{"formula": "gaseous RuCl2F2", "xc": "PW6B95-D3(BJ)//ωB97X-D3(BJ)", "energy of the triplet relative to the quintet [kJ/mol]": 3.8, "energy of the singlet relative to the quintet [kJ/mol]": 8.7}